Calculations on a tungsten dopant on a zirconium site (WZr) in monoclinic ZrO2 (charge +1, spin 1/2, about C1 symmetry, nucleus: Zr with 7 O at 2.05 to 2.27 Å, 3.44 Å from the atom with the most spin) with PBEsol on HSE06 geometries (remark: hardly checked against measurements for such a metal; the isotropic part lacks core polarization) yield a ⁹¹Zr dipolar hyperfine term T (A∥ = a_iso + 2T) of -1.30 MHz.
Calculations on a platinum dopant on a hafnium site (PtHf) in ZrHfO4 (Pc) (polar orthorhombic phase, Hf and Zr in alternate (001) planes, charge -1, spin 1/2, about C1 symmetry, nucleus: Zr with 7 O at 2.03 to 2.28 Å, 3.22 Å from the atom with the most spin) with DD-PBE0 on HSE06 geometries (remark: hardly checked against measurements for such a metal; the isotropic part lacks core polarization) yield a ⁹¹Zr dipolar hyperfine term T (A∥ = a_iso + 2T) of 0.19 MHz.